Calculated properties

Compound & Symmetry & System & Theory & Remark & Result \\
\hline
ZrTa$_2$C$_3$ & C2/m & tungsten atom occupying a tantalum lattice site ($\mathrm{W_{Ta}}$) (site 2 of 2), 25% W-doped & GGA-PBEsol & - & mean density of states in a window of roughly ±0.4 eV centred on E$_F$ 0.315 states/eV per atom \\
CrB-type NbB & - & carbon atom occupying a boron lattice site ($\mathrm{C_{B}}$), 1-in-14 replacement & GGA-PBEsol & - & unit cell dimension a 3.276 Å; lattice parameter b 8.665 Å; cell length c 3.142 Å; ⟨d⟩ from the doped site to its 2 NNs 1.859 Å; relative variation of the volume per atom -0.661 % \\
ZrTi2N3 & Immm & - & GGA-PBE & - & density ρ 6.022 g/cc; mean nearest-neighbour distance 2.143 Å; unit cell dimension a 3.092 Å; lattice parameter b 4.397 Å; cell length c 9.287 Å; average bond length from Zr to its 6 closest atoms 2.227 Å \\
SiC & Cm & (010) surface, 7.0 Å film & GGA-PBE & - & mean density of states in a window of roughly ±0.2 eV centred on E$_F$ 0.185 states/eV per atom \\
InGaTe$_2$ (11$\bar{2}$0) surface & R$\bar{3}$m & slab thickness = 8.3 Å & PW91 & - & WF 4.57 eV \\
full-Heusler TiFe$_2$Sn & - & cobalt atom occupying an iron lattice site ($\mathrm{Co_{Fe}}$), 25% Co-doped & GGA-PBE & doubtful: the average over energy may be far from the value at the Fermi level itself, and can even change the other way & spin polarization near the Fermi level 28.88 % \\
NbSiC2 & P3m1 & P substituting for C (site 2 of 6), 1 in 18 & GGA-PBEsol & - & unit cell dimension a 3.200 Å; cell length c 16.78 Å; ⟨d⟩ from the doped site to its 4 NNs 2.369 Å; relative variation of the volume per atom 2.108 % \\
Ge$_2$Sb$_2$Se$_5$ & - & neutral vacant selenium site ($\mathrm{Va_{Se}}$) (next to 3 Ge and 3 Sb) in a sheet, supercell of 36 atoms & GGA-PBEsol & doubtful & WF 4.40 eV \\
ZrAlN$_2$ (10$\bar{1}$0) surface & P$\bar{3}$m1 & slab thickness = 10.4 Å & GGA-PBE & doubtful & mean density of states in a window of roughly ±0.2 eV centred on E$_F$ 0.165 states/eV per atom \\
MoAsBr & R3m & 2D sheet, thickness 1 layer & PBE+D3(BJ) & - & cleavage energy E$_{cl}$ 0.73 J/m^2 \\
rock-salt ScN (001) surface & Fm$\bar{3}$m & slab thickness = 11.3 Å & HSE03 & - & ionization potential (IP) 3.98 eV \\
ZrSn$_3$S$_8$ & R$\bar{3}$m & - & HSE06@PBE & - & calculated widest DOS gap near the Fermi level E$_F$ 1.521 eV; calculated energy separation between the highest filled and lowest empty states 1.521 eV \\